compound & symmetry & case & theory & remark & result \\
\hline
BaYb2NiO5 (barium ytterbium nickel oxide) & Immm & - & r²SCAN+U & - & axial strain ε_a (%) at a volume strain of 1% 0.30; relative change in lattice constant b (%) for a volume expansion of 1% 0.37; axial strain ε_c (%) at a volume strain of 1% 0.33 \\
CaGa4O7 & Pmn21 & - & DFT-r2SCAN & signs depend on the cell's orientation & ionic contribution to the Pockels coefficient r23 -4.97 pm/V; ionic contribution to the Pockels coefficient r13 2.05 pm/V; ionic contribution to the Pockels coefficient r33 -1.06 pm/V; ionic contribution to the Pockels coefficient r51 0.61 pm/V; ionic contribution to the Pockels coefficient r42 -0.37 pm/V \\
BiGa2Al(BO3)4 & C2 & - & DFT-r2SCAN & - & average energy of the polar longitudinal-optic modes 64 meV \\
Ba2SrMoO6 (barium strontium molybdenum oxide) & I4/m & - & DFT-r2SCAN & has imaginary modes; without LO-TO splitting & highest phonon wavenumber at q = 0 (without LO–TO splitting) 785 cm^-1 \\
Al4CON2 & I-42m & electrons & r²SCAN with spin–orbit coupling & - & S (900 K, doping 1e+18 cm⁻³) -525 μV K⁻¹; S (900 K, doping 1e+19 cm⁻³) -329 μV K⁻¹; S (900 K, doping 1e+20 cm⁻³) -151 μV K⁻¹ \\
calcium hafnate & R-3 & - & DFT-r2SCAN & - & average on-site IFC (Ca) 140 N/m; average on-site IFC (Hf) 402 N/m; average on-site IFC (O) 194 N/m \\
MgCdTe2 (magnesium cadmium telluride) & Cm & CB electrons & HSE06 with spin–orbit coupling & - & (S²σ/τ)_max at T = 900 K subject to abs(S) ≥ 100 μV/K 7.6 ×10¹⁰ W/(m K² s) \\
ZnSiTeO6 & P-31c & at 300 K & DFT-r2SCAN & - & κ_ph 8.0 W m⁻¹ K⁻¹; lattice thermal conductivity without isotope scattering 8.1 W m⁻¹ K⁻¹; phonon thermal conductivity for a grain size of 100 nm 5.5 W m⁻¹ K⁻¹; lattice heat diffusivity 2.9 mm²/s; C_V per unit volume 2.73 MJ/(m³ K); anharmonic phonon linewidth as a percentage of phonon frequency (weighted by heat capacity) 1.2 \\
Y2ZrN3 (yttrium zirconium nitride) & P-3m1 & - & DFT-r2SCAN & - & superconducting gap Δ 0.14 meV; relative variation of the superconducting energy gap Δ 45 %; superconducting London penetration depth 50 nm; ξ 820 nm; Sommerfeld constant γ including the electron-phonon factor (1 + λ) 3.6 mJ/(K² mol of formula units); D(E_F) including both spins 0.18 per eV per atom \\
HgZn3Se4 (mercury zinc selenide) & Pmn21 & - & DFT-r2SCAN & - & average total dielectric constant (electronic + ionic) 11.2; average polar phonon energy 23 meV; average phonon energy 18 meV \\
BaSiO3 & P212121 & electrons & r²SCAN with spin–orbit coupling & - & S (900 K, doping 1e+18 cm⁻³) -534 μV K⁻¹; S (900 K, doping 1e+19 cm⁻³) -337 μV K⁻¹; S (900 K, doping 1e+20 cm⁻³) -157 μV K⁻¹ \\
MoN2F5 & Immm & - & r²SCAN+U+rVV10 & - & phonon cut-off frequency ν_max 2413 cm^-1; average phonon frequency 338 cm^-1; Debye temperature θ_D from the average phonon frequency 648 K; max. phononic bandgap width 1647 cm^-1; zero-point energy 62.8 meV atom⁻¹; specific heat at constant volume at 298 K 0.744 J/(g K) \\
YZn3N3 (yttrium zinc nitride) & P63/mmc & - & DFT-r2SCAN & - & pressure coefficient of the highest-frequency mode 6.5 cm-1/GPa; Grueneisen coefficient of the highest-lying vibrational mode 1.63; minimum mode Grüneisen parameter for frequencies at or above 50 cm-1 -0.1; bulk modulus B 156 GPa \\
La2MnGaO6 & P21/c & - & r²SCAN+U and HSE06 & - & ε_s 25.4 \\
Ba2AlTe4 & P21/m & - & r²SCAN with spin–orbit coupling & The undoped crystal's own electrons and holes change the coefficient by 10 μV/K or more up to 10²⁰ per cm³ at 300 K, up to 10²¹ at 600 K and up to 10²¹ at 900 K, and the second set's often at heavier doping and lower temperature too. Those values, of which some even have their sign reversed, hang on the overlap, and on giving electrons and holes the same relaxation time. r2SCAN can close a real gap. HSE06 gives these bands no gap & undoped conductivity-to-relaxation-time ratio in the third most conductive principal direction at 300 K 0.18 ×10¹⁸ per Ω m s; undoped conductivity-to-relaxation-time ratio in the third most conductive principal direction at 600 K 0.18 ×10¹⁸ per Ω m s; undoped conductivity-to-relaxation-time ratio in the third most conductive principal direction at 900 K 0.19 ×10¹⁸ per Ω m s \\
SbAsTe3 & C2/m & mobile holes (h⁺) & r²SCAN with spin–orbit coupling & The undoped crystal's own electrons and holes change the coefficient by 10 μV/K or more up to 10¹⁸ per cm³ at 300 K, up to 10¹⁹ at 600 K and up to 10²⁰ at 900 K, and the second set's often at heavier doping and lower temperature too. Those values, of which some even have their sign reversed, hang on the gap, and on giving electrons and holes the same relaxation time. r2SCAN usually makes a gap too narrow. HSE06 gives these bands a gap of 0.35 eV & S (600 K, doping 1e+18 cm⁻³) -27 μV K⁻¹; S (600 K, doping 1e+19 cm⁻³) 123 μV K⁻¹; S (600 K, doping 1e+20 cm⁻³) 192 μV K⁻¹; S (600 K, doping 1e+21 cm⁻³) 98 μV K⁻¹ \\
half-Heusler ZrCoSb & F-43m & at 600 K & DFT-r2SCAN & - & κ_ph 13 W m⁻¹ K⁻¹; lattice thermal conductivity without isotope scattering 13 W m⁻¹ K⁻¹; phonon thermal conductivity for a grain size of 100 nm 9.7 W m⁻¹ K⁻¹; lattice heat diffusivity 5.7 mm²/s; C_V per unit volume 2.19 MJ/(m³ K); anharmonic phonon linewidth as a percentage of phonon frequency (weighted by heat capacity) 0.96 \\
cubic tin dioxide & Pa-3 & CB electrons & PBEsol on HSE06 bands & - & energy of the highest-frequency phonon mode 85 meV \\
ZrTe3 & P21/m & - & r²SCAN+rVV10 & - & electronic density of states N(E_F) with SO coupling 0.27 per eV per atom \\
InCrTeO6 & P-31c & at 600 kelvin & r²SCAN+U & - & κ_ph 8.0 W m⁻¹ K⁻¹; lattice thermal conductivity without isotope scattering 8.1 W m⁻¹ K⁻¹; phonon thermal conductivity for a grain size of 100 nm 5.4 W m⁻¹ K⁻¹; lattice heat diffusivity 2.4 mm²/s; C_V per unit volume 3.30 MJ/(m³ K); anharmonic phonon linewidth as a percentage of phonon frequency (weighted by heat capacity) 1.7 \\
Na2SnTeO6 & P21/c & at 300 kelvin & DFT-r2SCAN & - & frequency below which phonons contribute 50% of κ_L in 100 nm grains 97 cm^-1; frequency below which phonons contribute 90% of κ_L in 100 nm grains 268 cm^-1 \\
Ti2Ru3As2 (titanium ruthenium arsenide) & R3m & - & DFT-r2SCAN & - & strongest infrared line wavenumber 238 cm^-1; integrated intensity of the strongest infrared absorption band 2008 km/mol; combined IR intensity of all vibrational modes 8040 km/mol; max. polar LO freq. 332 cm^-1 \\
TlPrTe2 (thallium praseodymium telluride) & R-3m & - & DFT-HSE06 & - & ion-clamped dielectric constant 8.73; optical index n 2.96; Δn 0.018; reflectance in the transparent region below the gap 0.244; α_el 25.0 Å³ per formula unit \\
Sc3NiC4 & Immm & - & DFT-r2SCAN & - & energy of the highest-frequency phonon mode 130 meV \\
Ba3SrSi8O8N8 & P1 & CB electrons & r²SCAN with spin–orbit coupling & - & S (900 K, doping 1e+18 cm⁻³) -618 μV K⁻¹; S (900 K, doping 1e+19 cm⁻³) -420 μV K⁻¹; S (900 K, doping 1e+20 cm⁻³) -222 μV K⁻¹; S (900 K, doping 1e+21 cm⁻³) -61 μV K⁻¹ \\
La2(CN2)3 & C2/m & - & DFT-r2SCAN & - & strongest infrared line wavenumber 2063 cm^-1; integrated intensity of the strongest infrared absorption band 13078 km/mol; combined IR intensity of all vibrational modes 17071 km/mol; max. polar LO freq. 2223 cm^-1 \\
Ca2Cu5Al5 & Pmmm & - & DFT-r2SCAN & - & energy of the highest-frequency phonon mode 53 meV \\
ZnTeO4 & C2/c & - & DFT-r2SCAN & - & average on-site IFC (Zn) 158 N/m; average on-site IFC (Te) 728 N/m; average on-site IFC (O) 243 N/m \\
KAlTe2 (potassium aluminum telluride) & I4/mcm & - & r²SCAN+rVV10 & - & NN Al–Te separation 2.65 angstrom; smallest potassium–potassium separation d_min 3.46 angstrom \\
Sc3GeS2 & Immm & - & DFT-r2SCAN & - & calculated band-gap energy 0.00 eV \\
Cs2NaVCl6 (cesium sodium vanadium chloride) & Fm-3m & - & r²SCAN+U+rVV10 and HSE06 & - & max. polar LO freq. 343 cm^-1 \\
Rb2PdH4 (rubidium palladium hydride) & P42/mnm & - & DFT-r2SCAN & - & max. polar LO freq. 1588 cm^-1 \\